Calculated properties

- Li2TiO3 (space group C2/m): r2SCAN enthalpy of formation -2.87 eV per atom; vs lab value: Li2TiO3 (A): formation enthalpy = -1670.7 kJ/mol, or -2.8859 eV/atom (298 K)
- MgCaTe2 (space group No. 113): r2SCAN total magnetic moment per atom 0.00 μB per atom
- Ni4ZnO5 (space group No. 12): DFT (r2SCAN) r²SCAN bandgap before the G₀W₀ correction 2.30 eV
- V2CrO7 (space group No. 2): r2SCAN calculated band gap 0.27 eV
- In2PS (space group No. 38): r2SCAN total magnetic moment per atom 0.00 μB per atom
- Bi2Rh2Sr (space group No. 139): r2SCAN+rVV10 (remark: the magnetic order is undecided) total magnetic moment per atom 0.18 μB per atom
- Li3Si (space group No. 194): PBE atomic volume 16.6 A^3/atom
- ThAlF7 (space group No. 4): HSE06 calculated band gap 9.38 eV
- SnRb (space group No. 15): r2SCAN mean sound velocity (Debye average) 1.38 km/s, maximum sound velocity over all directions 2.64 km/s, min. single-crystal sound speed (all directions) 1.00 km/s, longitudinal acoustic impedance of the polycrystalline aggregate 8.8 MRayl, Cahill's glass limit of the phonon thermal conductivity at room temperature 0.21 W/m·K
- CrRbBr3 (space group No. 221): PBE enthalpy of formation -1.10 eV per atom
- AuNi4Y (space group No. 216): r2SCAN highest magnetic moment on any atom 0.42 μB, μ_0M_s 0.19 T, magnitude of the spin polarization at the Fermi level 72 %, magnetic energy difference ΔE = E_other − EFM (lowest-energy other order) 9 meV per magnetic atom
- Cu3Tl4F12 (space group No. 148): r2SCAN calculated Eg^dir 0.96 eV